{"formula": "tetragonal Nb₅Pt₄Cu", "sg": "P4/mmm, No. 123", "xc": "DFT (r2SCAN)", "ρ × λ (worst axis) [×10⁻¹⁶ Ω m²]": 17.0}
{"formula": "trigonal YMg₂Au₃", "sg": "P3̄m1, No. 164", "xc": "DFT (r2SCAN)", "ρ × λ (worst axis) [×10⁻¹⁶ Ω m²]": 20.9}
{"formula": "orthorhombic PdCu₂Au₂", "sg": "Cmc2₁, No. 36", "xc": "DFT (r2SCAN)", "ρ × λ (worst axis) [×10⁻¹⁶ Ω m²]": 12.0}
{"formula": "Pd4Pt", "sg": "I4/m", "xc": "DFT (r2SCAN)", "ρ × λ (worst axis) [×10⁻¹⁶ Ω m²]": 7.19, "spin polarisation of the current [%]": 4}
{"formula": "orthorhombic IrPd₂Zn₈", "sg": "Immm, No. 71", "xc": "DFT (r2SCAN)", "ρ × λ (worst axis) [×10⁻¹⁶ Ω m²]": 17.4}
{"formula": "monoclinic Ba₅RhP", "sg": "P2₁/m, No. 11", "xc": "r²SCAN+rVV10", "ρ × λ (worst axis) [×10⁻¹⁶ Ω m²]": 737}
{"formula": "orthorhombic ScZrIr", "sg": "Pnma, No. 62", "xc": "DFT (r2SCAN)", "ρ × λ (worst axis) [×10⁻¹⁶ Ω m²]": 23.6}
{"formula": "rhombohedral Hf₂Co₃Ni", "sg": "R3̄m, No. 166", "xc": "DFT (r2SCAN)", "ρ × λ (worst axis) [×10⁻¹⁶ Ω m²]": 13.9, "spin polarisation of the current [%]": 14}
{"formula": "tetragonal YAu₄", "sg": "I4/m, No. 87", "xc": "DFT (r2SCAN)", "ρ × λ (worst axis) [×10⁻¹⁶ Ω m²]": 18.0}
{"formula": "rhombohedral Ca₃Zn₈Al", "sg": "R3m, No. 160", "xc": "DFT (r2SCAN)", "ρ × λ (worst axis) [×10⁻¹⁶ Ω m²]": 18.3}
{"formula": "monoclinic Y₂Cu₂Si", "sg": "C2/c, No. 15", "xc": "DFT (r2SCAN)", "ρ × λ (worst axis) [×10⁻¹⁶ Ω m²]": 29.5}
{"formula": "tetragonal Fe₂CoSi", "sg": "P4mm, No. 99", "xc": "DFT (r2SCAN)", "ρ × λ (worst axis) [×10⁻¹⁶ Ω m²]": 272}
{"formula": "CaMg4Cu2", "sg": "P42/mnm", "xc": "DFT (r2SCAN)", "ρ × λ (worst axis) [×10⁻¹⁶ Ω m²]": 16.2}
{"formula": "Mg2ZnSi", "sg": "Amm2", "xc": "DFT (r2SCAN)", "ρ × λ (worst axis) [×10⁻¹⁶ Ω m²]": 20.2}
{"formula": "orthorhombic Sr₃Ga₉Al₂", "sg": "Immm, No. 71", "xc": "DFT (r2SCAN)", "ρ × λ (worst axis) [×10⁻¹⁶ Ω m²]": 19.1}
{"formula": "tetragonal Ni₄CuZn₅", "sg": "P4/mmm, No. 123", "xc": "DFT (r2SCAN)", "ρ × λ (worst axis) [×10⁻¹⁶ Ω m²]": 11.9}